Simulation summary

## a free-standing (011) film of 8 cation layers cut from polar orthorhombic (Pca21) ZrO2, polar axis c, at -1.5% biaxial strain, with 1 × (OH⁻ added on the positive face and H⁺ added on the negative face) per 37 Å² cell
r2SCAN+rVV10 results
remark: not checked against measurements
in-plane stress along the cell's 5.19 Å edge (of the equally strained bulk crystal, positive if tensile): -6.21 GPa
in-plane stress perpendicular to the cell's 5.19 Å edge (of the equally strained bulk crystal, positive if tensile): -5.15 GPa
in-plane shear stress magnitude along the cell's 5.19 Å edge (of the equally strained bulk crystal): 0.01 GPa
surface stress along the cell's 5.19 Å edge (positive if tensile): -0.06 N/m
surface stress perpendicular to the cell's 5.19 Å edge (positive if tensile): 3.97 N/m
magnitude of the shear surface stress along the cell's 5.19 Å edge: 0.07 N/m

## P2O5-SiO2 glass with an atomic ratio Si:P of 8:1 (model composition Si₃₂P₄O₇₄), one HF molecule, single-cell bottleneck in a ring containing 6 silicon, 2 phosphorus and 8 oxygen atoms, center-to-nearest-atom distance 2.18 Å in the pristine glass, closest approach 1.66 Å between H and O
r2SCAN on r2SCAN+rVV10 geometries results
remark: not checked against measurements; the glass is a bond-switching model
barrier to permeation (highest point of the easiest path through the glass, relative to the free gas): 0.24 eV
barrier to diffusion (highest point of the easiest path through the glass, relative to the lowest site): 0.82 eV

## the gas-phase dissociative ionization e⁻ + CrO2HEt → CrO2H + C2H5⁺ + 2 e⁻
PBE0-D3(BJ)//ωB97X-D3(BJ) results
remark: not checked against measurements; the double hybrid and the other functionals disagree
thermochemical threshold energy at 0 K: 10.42 eV

## amorphous InGaZnO4, Zn atom (bonded to 4 O; 2.91 Å from the defect) at an O vacancy holding one H (charge -1; as H on metal; the missing O was bonded to 1 Ga and 2 Zn; nearest metals Zn at 1.9 Å, Ga at 2.0 Å, Zn at 2.1 Å, Ga at 2.6 Å and Zn at 2.9 Å)
DFT (r2SCAN) results
remark: such values missed their lab check; a learned potential made the glass; metals trap two of the electrons, and in HSE06 such forms are almost never as stable as charge +1; includes a lasting rearrangement of the glass
quadrupole coupling C_Q of ⁶⁷Zn: -9.0 MHz
field-gradient asymmetry η: 0.52

## Ti6O [P-31m], r2SCAN structure
LAK + Boltzmann transport with a constant relaxation time results
remark: the same calculation in r2SCAN missed its lab check on Hall coefficients for a constant mean free path; the mean Hall coefficient's sign depends on the scattering that is assumed; so anisotropic that a polycrystal's value can lie far from the mean
ordinary weak-field Hall coefficient at 295 K (negative if electron-like) (field along a): -2.28 ×10⁻¹⁰ m³/C
ordinary weak-field Hall coefficient at 295 K (negative if electron-like) (field along c): -1.55 ×10⁻¹⁰ m³/C
ordinary weak-field Hall coefficient at 295 K (negative if electron-like) (averaged over directions): -2.04 ×10⁻¹⁰ m³/C

## surface reaction SiH₄_ads → SiH₃_ads + H_ads on Ir(111) with 7.8 × 10¹⁴ cm⁻² of preadsorbed Si, A = 1.03 nm²
r2SCAN+rVV10//rev-vdW-DF2 results
remark: the same calculation in rev-vdW-DF2 missed its lab check on clean surfaces' barriers
activation barrier from the adsorbed reactant: 0.29 eV
reverse activation barrier from the separately adsorbed products: 1.60 eV
energy of the transition state relative to the gas-phase reactant: 0.05 eV

## substitutional Bi on the B site (Bi_B) in freestanding monolayer h-BN
rev-vdW-DF2 results
remark: depends on the cell's size; a lower bound, as the guest's own compounds aren't counted; not checked against measurements
formation energy when neutral (B-rich, with Bi from solid Bi): 5.27 eV
formation energy when neutral (N-rich, with Bi from solid Bi): 2.72 eV

## AlCl₂ adsorbed on the Al-terminated RuAl(100) surface
RPBE//rev-vdW-DF2 results
remark: the same calculation in rev-vdW-DF2 missed its lab check
formation energy (against Al(s), HCl(g) and H2(g)): -2.51 eV

## dissociation of SiHBr₂I into SiHBrI and Br in the gas phase
PBE0-D3(BJ)//ωB97X-D3(BJ) results
remark: not checked against measurements
bond dissociation energy at 0 K: 3.74 eV

## gaseous NF2Cl⁻, doublet, in loosely held pieces, anion of: chlorodifluoroamine
ωB97X-D3(BJ) results
harmonic wavenumber (mode 1 of 6 in ascending order): 73 cm-1
harmonic wavenumber (mode 2 of 6 in ascending order): 77 cm-1
harmonic wavenumber (mode 3 of 6 in ascending order): 152 cm-1
harmonic wavenumber (mode 4 of 6 in ascending order): 582 cm-1
harmonic wavenumber (mode 5 of 6 in ascending order): 955 cm-1
harmonic wavenumber (mode 6 of 6 in ascending order): 1088 cm-1

## clean C54-TiSi₂(001), reaction [C5H7O2]* + Ru(tmm)(CO)3 → [C5H7O2]Ru(tmm)(CO)2* + CO (Ru(tmm)(CO)3 = tricarbonyl(trimethylenemethane)ruthenium) at a full inhibitor layer of acetylacetone (enol) (bound by Hacac → C5H7O2* + H*; 2.6 per nm²), less one molecule per cell,, at a gas pressure of 10 Pa, in a 1.57 nm² simulation cell
transition-state theory on r2SCAN+rVV10 results
remark: not checked against measurements; an upper limit; assumes that the by-product leaves freely; from a constrained structure, not a true saddle; the final products' energy is unknown; the slab has a lower form; the top may be a constrained point on the way into the layer; with estimated vibrations
log10 of the net rate per site in s⁻¹, ignoring competing reactions (150 °C): -9.1
log10 of the net rate per site in s⁻¹, ignoring competing reactions (250 °C): -5.1
log10 of the net rate per site in s⁻¹, ignoring competing reactions (350 °C): -4.2

## hydrogen abstraction from CH₃OH* by acac*, yielding CH₃O* and Hacac*, on Rh(111), Hacac: acetylacetone (enol), acac: acetylacetonate
harmonic transition-state theory on r2SCAN+rVV10//rev-vdW-DF2 results
remark: the same calculation in rev-vdW-DF2 missed its lab check on barriers; the slab's lower magnetic state isn't used
log10 of the backward rate constant in s⁻¹ (300 °C, per site at unit coverages): 10.1

## inward diffusion of O at the Ni-terminated δ-Ni2Si(100) surface, axes b < a < c, the most weakly bound atom of an adsorbed layer of 5.7 O atoms/nm² (3 per cell), with the others left on the surface, from its most stable site up to 2.15 Å deep to that 2.15 to 4.3 Å deep
r2SCAN+rVV10 + harmonic transition-state theory on rescaled rev-vdW-DF2 geometries and vibrations results
remark: not checked against measurements; a whole plane shifted sideways, so it may depend on the slab's size
log10 of the rate constant in s⁻¹ (200 °C): -13.9
log10 of the rate constant in s⁻¹ (300 °C): -9.2
log10 of the rate constant in s⁻¹ (400 °C): -5.9

## *H₂O + *F → *HF + *OH on Co(0001)
RPBE//rev-vdW-DF2 results
remark: not checked against measurements
reaction energy (each species adsorbed separately): 0.13 eV

## Cu(111) with adsorbed CH₃N(C)CH₃
rev-vdW-DF2 results
remark: this method missed its lab check
formation energy (against CH4(g), NH3(g) and H2(g)): 3.64 eV

## hydroxylated anatase TiO₂(001) at a terminal OH coverage of 4.7 nm⁻², C atom (in C2H5Zn; bonded to 2 H, C and Zn) of the adsorbed product of the step O-H* + ZnEt2 → O-ZnEt* + C2H6, adsorbed at an areal density of 0.78/nm²
r2SCAN+rVV10 results
remark: the real surface's full reconstruction is left out; the product may have lower forms
bond length C-H: 1.09 Å
bond length C-C: 1.53 Å
bond length C-Zn: 1.93 Å
height above the adsorbate-free surface's top heavy atom: 2.9 Å